DFT results

| Formula | Symmetry | System | Theory | Remark | Result |
|---|---|---|---|---|---|
| Cr4W | #87 | (110) surface plane, 4.6 Å thick layer | vdW-DF-C09 | - | work function φ 3.74 eV |
| Mn3LiS4F2 | #164 | phosphorus at the sulfur position (3-fold site), 1 out of 12 | mBEEF | doubtful: it includes the strain energy of another functional's geometry | ΔE_sub 1.74 eV |